Simulation summary

| Crystal | Case | Theory | Remark | Result |
|---|---|---|---|---|
| a free-standing (101) film of 3 cation layers cut from monoclinic (P21/c) Hf0.5Zr0.5O2 | Hf and Zr in alternate planes, bare | one-shot HSE06 on r2SCAN+rVV10 orbitals and geometries | not checked against measurements; the film left that phase as it relaxed, and what it became depends on the search | excess energy per surface area (mean of both faces, relative to the crystal) 1.123 J/m²; energy relative to the bulk monoclinic (P21/c) phase 961.9 meV per cation |
| substrate-free ZrO₂ film with a thickness of 3 cation layers, cut parallel to the (100) plane of the polar Pca21 crystal | polar axis c, bare | r2SCAN+rVV10 | not checked against measurements; the film left that phase as it relaxed, and what it became depends on the search | excess energy per surface area (mean of both faces, relative to the crystal) 1.648 J/m²; energy relative to the bulk monoclinic (P21/c) phase 917.5 meV per cation; magnitude of the difference between its faces' vacuum levels 0.01 eV |
| substrate-free HfO₂ film with a thickness of 5 cation layers, cut parallel to the (111) plane of the polar Pca21 crystal | polar axis c, with 3 H2O taken up on each face per 45 Å² cell | r2SCAN on r2SCAN+rVV10 geometries | not checked against measurements; includes the effect of the field from its faces' net charge | excess energy per surface area (mean of both faces, relative to the crystal and free H2O at 0 K) 0.067 J/m²; energy relative to the bulk monoclinic (P21/c) phase and free H2O at 0 K 80.5 meV per cation |